At the RPBE level, W diffusion along the Σ17 (530)[001] symmetric tilt grain boundary in bcc Mo (remark: the same calculation in r2SCAN missed its lab check) shows an activation energy including any defect formation (along [001]) of 2.50 eV and an activation energy including any defect formation (along [3-50]) of 2.81 eV.